Simulation summary

We ran TASK on Cr3AgO8 (C2/m) and found that its net magnetic moment μ is 0.25 μ_B/atom. We ran r²SCAN on CsFe2Sb2 (I4/mmm) and found that its net magnetic moment μ is 1.00 μ_B/atom. When CsCrTe2 (R3m) (at 1 GPa) is calculated with GGA-PBEsol, the net magnetic moment μ is 0.75 μ_B/atom. When Mn3IrRhSe8 (Cm) (at 4 GPa) is calculated with HSEsol (remark: not the ground state; doubtful: this method may have relaxed the cell to another structure than the given one), the net magnetic moment μ is 0.85 μ_B/atom. We ran HISS on MnFe5Tl4 (P4/mmm) (remark: doubtful: it relaxed to a cell whose proportions differ from the given one's by over 8%) and found that its net magnetic moment μ is 1.98 μ_B/atom. When Fe3Co (Immm) (+3% biaxial strain in the (010) plane) is calculated with r²SCAN, the net magnetic moment μ is 2.52 μ_B/atom. When unstrained Fe3Co (phase not stated) is measured, the saturation moment per atom is 2.5 μB (approximate peak value of Fe-Co alloys near this composition). We ran GGA-PBEsol on TlCrO2Cl2 (Pmm2) (spins ferromagnetic) and found that its net magnetic moment μ is 0.50 μ_B/atom. We ran r2SCAN+D3(BJ) on C10H12Br2CuN4O2 (P-1) and found that its net magnetic moment μ is 0.03 μ_B/atom. We ran LDA on MnBPb (P21/m) and found that its net magnetic moment μ is 0.98 μ_B/atom. When Mn2MoN (R3m) (+1% biaxial strain in the (11-20) plane) is calculated with GGA-PBEsol, the net magnetic moment μ is 0.36 μ_B/atom. When Y2MnZrS6 (R3) is calculated with r²SCAN, the net magnetic moment μ is 0.50 μ_B/atom. We ran r²SCAN on Pd2Co3Ni2 (R3m) (-2% biaxial strain in the (11-20) plane) and found that its net magnetic moment μ is 1.10 μ_B/atom.